Simulation summary

- aqueous cleavage of the Si-As bond of SiH2(OH)-AsH2 (a cluster model of arsenic-doped silicon) by F⁻, plus 3 explicit H2O, etchant conc. 1 M, proceeding associatively: ωB97M-V/C-PCM//B3LYP-D4 (remark: this method missed its lab check; the change with temperature is unreliable) log10 of the Eyring rate constant per bond (s⁻¹) at 80 °C and 1 M etchant 5.9
- Si–O bond cleavage in Si(OH)3-OH by H3PO4 with H3O⁺ in aqueous solution, associative mechanism, 3 additional explicit waters, preformed etchant complex at 1 mol/L: LC-ωPBE-D3(BJ)/SMD//B3LYP-D4 (remark: this method missed its lab check; the change with temperature is unreliable) log₁₀(k_TST/s⁻¹) per bond (80 °C, [preassociated etchant] = 1 M) 4.0, log₁₀(k_TST/s⁻¹) per bond (160 °C, [preassociated etchant] = 1 M) 3.7
- the aqueous oxidation of the Si-Si bond of Si(SiH3)2(OH)-SiH3 (a cluster model of silicon) by peracetic acid, 3 further explicit waters, etchant at 1 mol/L, multistep oxidation: DLPNO-CCSD(T)/CBS//B3LYP-D4 plus ωB97M-V/SMD solvation (remark: this method missed its lab check; the change with temperature is unreliable) log10 of the Eyring rate constant per bond (s⁻¹) at 80 °C and 1 M etchant -3.5
- aqueous cleavage of the Si-H bond of Si(AsH2)(SiH3)(OH)-H (a cluster model of silicon with arsenic) by HF, plus 3 explicit H2O, etchant conc. 1 M, proceeding associatively: r2SCAN-D4/SMD//B3LYP-D4 (remark: this method missed its lab check; the change with temperature is unreliable) log10 of the Eyring rate constant per bond (s⁻¹) at 80 °C and 1 M etchant 3.6
- Si–Ge bond oxidation by peracetic acid in water (SiH(SiH3)2–GeH3 cluster model of SiGe), 3 extra explicit waters, c(etchant) = 1 mol/L, oxidation in one step: PBE0-D3(BJ)/SMD//B3LYP-D4 (remark: this method missed its lab check; the change with temperature is unreliable; ωB97M-V's barriers for Ge and SiGe are far above those from measured etch rates) log10 of the Eyring rate constant per bond (s⁻¹) at 80 °C and 1 M etchant -5.6
- the aqueous oxidation of the Si-Si bond of Si(GeH3)(SiH3)(OH)-SiH3 (a cluster model of SiGe) by H2O2, 3 further explicit waters, etchant at 1 mol/L, multistep oxidation: LC-ωPBE-D3(BJ)/SMD//B3LYP-D4 (remark: this method missed its lab check; the change with temperature is unreliable) log10 of the Eyring rate constant per bond (s⁻¹) at 80 °C and 1 M etchant -7.6
- the aqueous cleavage of the Ti-O bond of TiF3-OTi(OH)3 (a cluster model of TiO2) by H3PO4, 3 further explicit waters, etchant at 1 mol/L, a path on which the metal first binds the new group: ωB97M-V/C-PCM//B3LYP-D4 (remark: this method missed its lab check; the change with temperature is unreliable; the metal has fewer neighbors than in many solids, so may react far more easily than its film; the metal may hold too few waters; ωB97M-V's barriers on metals are below measured ones; forms with a further bridge, which can be much lower, were left out) log10 of the Eyring rate constant per bond (s⁻¹) at 80 °C and 1 M etchant 6.4, log10 of the Eyring rate constant per bond (s⁻¹) at 160 °C and 1 M etchant 7.7
- aqueous cleavage of the Si-O bond of SiF-O at a corner of the cage Si4O6, whose other corners bear H (a cluster model of SiO2) by OH⁻, plus 3 explicit H2O, etchant conc. 1 M, proceeding associatively: ωB97M-V/C-PCM//B3LYP-D4 (remark: this method missed its lab check; the change with temperature is unreliable) log10 of the Eyring rate constant per bond (s⁻¹) at 80 °C and 1 M etchant 5.3
- Si(SiH3)3-F + OH⁻ (Si-F cleavage in water, cluster model of halogen-etched Si), 1 further explicit water, etchant at 1 mol/L, associative path: ωB97M-V/C-PCM//B3LYP-D4 (remark: this method missed its lab check; the change with temperature is unreliable; rough, as its top isn't a saddle; with so few waters the separated reactants lie too high, so the etchant seems too reactive) log10 of the Eyring rate constant per bond (s⁻¹) at 80 °C and 1 M etchant 7.1
- aqueous-phase, H2PO4⁻-mediated Si–N hydrolysis of the SiN_x cluster model SiF3-N(SiH3)2, plus 3 explicit H2O, etchant conc. 1 M, proceeding associatively: PBE0-D3(BJ)/SMD//B3LYP-D4 (remark: this method missed its lab check; the change with temperature is unreliable; another path, with a much lower barrier, may be taken instead; ωB97M-V's Si-N barriers are far below those from measured etch rates) log10 of the Eyring rate constant per bond (s⁻¹) at 80 °C and 1 M etchant 5.4, log10 of the Eyring rate constant per bond (s⁻¹) at 160 °C and 1 M etchant 5.0
- Si-O hydrolysis aided by H2PO4⁻ (aqueous, SiO2 modeled as the cluster Si(OSiH3)2F-OSiH3), plus 3 explicit H2O, etchant conc. 1 M, proceeding associatively: r2SCAN-D4/SMD//B3LYP-D4 (remark: this method missed its lab check; the change with temperature is unreliable) log10 of the Eyring rate constant per bond (s⁻¹) at 80 °C and 1 M etchant 3.6, log10 of the Eyring rate constant per bond (s⁻¹) at 160 °C and 1 M etchant 3.4
- Si(OSiH3)(CH3)2–OSiH3 + HF·H3O⁺ (aqueous Si–O cleavage, low-k OSG cluster model), adduct-free direct pathway, 1 M etchant as a preformed complex, 3 added explicit waters: ωB97M-V/C-PCM//B3LYP-D4 (remark: this method missed its lab check; the change with temperature is unreliable) log₁₀(k_TST/s⁻¹) per bond (80 °C, [preassociated etchant] = 1 M) -1.7
- aqueous cleavage of the Si-O bond of Si(C(CH3)3)(OH)2-OSiH3 (a cluster model of a low-k film or a silane's monolayer) by OH⁻, plus 3 explicit H2O, etchant conc. 1 M, proceeding associatively: ωB97M-V/C-PCM//B3LYP-D4 (remark: this method missed its lab check; the change with temperature is unreliable) log10 of the Eyring rate constant per bond (s⁻¹) at 80 °C and 1 M etchant 2.1
- oxidation of the Si–Si bond in the silicon cluster model Si(OH)2F–SiH3 by aqueous peracetic acid, stepwise oxidation mechanism, 3 additional explicit waters, etchant concentration 1 mol/L: LC-ωPBE-D3(BJ)/SMD//B3LYP-D4 (remark: this method missed its lab check; the change with temperature is unreliable) log10 of the Eyring rate constant per bond (s⁻¹) at 80 °C and 1 M etchant -1.1
- Si–Si bond scission by OH⁻ in water for the silicon model cluster SiH2(OH)–SiH(SiH3)2, 3 extra explicit H2O, [etchant] = 1 M, direct route, no adduct: ωB97M-V/C-PCM//B3LYP-D4 (remark: this method missed its lab check; the change with temperature is unreliable) log10 of the Eyring rate constant per bond (s⁻¹) at 80 °C and 1 M etchant 2.5
- HF-assisted hydrolysis of the Si–Si bond in the silicon cluster model Si(SiH3)(OH)2-SiH3 in aqueous solution, 3 extra explicit H2O, [etchant] = 1 M, direct route, no adduct: DLPNO-CCSD(T)/CBS//B3LYP-D4 plus ωB97M-V/SMD solvation (remark: this method missed its lab check; the change with temperature is unreliable) log10 of the Eyring rate constant per bond (s⁻¹) at 80 °C and 1 M etchant -5.5
- H3O⁺-promoted hydrolysis of the Si–N bond of the Si3N4 model cluster Si(NH2)3-NHSiF3 in water, plus 3 explicit H2O, etchant conc. 1 M, proceeding associatively: PBE0-D3(BJ)/SMD//B3LYP-D4 (remark: this method missed its lab check; the change with temperature is unreliable; probably overstates the barrier, as another protonated group would leave first; ωB97M-V's Si-N barriers are far below those from measured etch rates) log10 of the Eyring rate constant per bond (s⁻¹) at 80 °C and 1 M etchant -2.9, log10 of the Eyring rate constant per bond (s⁻¹) at 160 °C and 1 M etchant -0.1
- H3PO4-assisted hydrolysis of the Si–N bond in the silicon oxynitride cluster model Si(OSiH3)2(OH)-NHSiH3 in aqueous solution, plus 3 explicit H2O, etchant conc. 1 M, proceeding associatively: ωB97M-V/C-PCM//B3LYP-D4 (remark: this method missed its lab check; the change with temperature is unreliable; ωB97M-V's Si-N barriers are far below those from measured etch rates) log10 of the Eyring rate constant per bond (s⁻¹) at 80 °C and 1 M etchant 1.7, log10 of the Eyring rate constant per bond (s⁻¹) at 160 °C and 1 M etchant 1.8
- the aqueous cleavage of the Si-Si bond of Si(SiH3)2(OH)-SiH3 (a cluster model of silicon) by HF2⁻, 3 further explicit waters, etchant at 1 mol/L, associative path: PBE0-D3(BJ)/SMD//B3LYP-D4 (remark: this method missed its lab check; the change with temperature is unreliable; rough, as its top isn't a saddle) log10 of the Eyring rate constant per bond (s⁻¹) at 80 °C and 1 M etchant -0.7
- Si nitride Si-N bond cleavage by OH⁻ (Si(NHSiH3)(OH)2-NHSiH3 cluster, aqueous phase), plus 3 explicit H2O, etchant conc. 1 M, proceeding associatively: ωB97M-V/C-PCM//B3LYP-D4 (remark: this method missed its lab check; the change with temperature is unreliable; ωB97M-V's Si-N barriers are far below those from measured etch rates) log10 of the Eyring rate constant per bond (s⁻¹) at 80 °C and 1 M etchant 3.6
- water-induced Ge–Si bond scission in aqueous Ge(SiH3)F2-SiH3 (a molecular model of SiGe), direct pathway with no adduct intermediate, in pure water, 3 extra water molecules treated explicitly: ωB97M-V/C-PCM//B3LYP-D4 (remark: this method missed its lab check; the change with temperature is unreliable; ωB97M-V's barriers for Ge and SiGe are far above those from measured etch rates) log10 of the Eyring rate constant per bond (s⁻¹) in pure water at 80 °C -13.9, log10 of the Eyring rate constant per bond (s⁻¹) in pure water at 160 °C -10.4
- OH⁻-induced Si–C bond scission in Si(OH)2F–CH3 (low-k OSG cluster model) in aqueous solution, plus 3 explicit H2O, etchant conc. 1 M, proceeding associatively: DLPNO-CCSD(T)/CBS//B3LYP-D4 plus ωB97M-V/SMD solvation (remark: this method missed its lab check; the change with temperature is unreliable) log10 of the Eyring rate constant per bond (s⁻¹) at 80 °C and 1 M etchant -7.5
- aqueous cleavage of the Si-N bond of Si(NH2)2F-NHSiH3 (a cluster model of silicon nitride) by H2O2 (keeping its O-O bond), plus 3 explicit H2O, etchant conc. 1 M, proceeding associatively: LC-ωPBE-D3(BJ)/SMD//B3LYP-D4 (remark: this method missed its lab check; the change with temperature is unreliable; probably overstates the barrier, as another protonated group would leave first; ωB97M-V's Si-N barriers are far below those from measured etch rates) log10 of the Eyring rate constant per bond (s⁻¹) at 80 °C and 1 M etchant 4.3
- Si-Si oxidation in the Si(OH)F2-SiH3 silicon cluster model by H2O2(aq), stepwise oxidation mechanism, 3 additional explicit waters, etchant concentration 1 mol/L: DLPNO-CCSD(T)/CBS//B3LYP-D4 plus ωB97M-V/SMD solvation (remark: this method missed its lab check; the change with temperature is unreliable) log10 of the Eyring rate constant per bond (s⁻¹) at 80 °C and 1 M etchant -0.5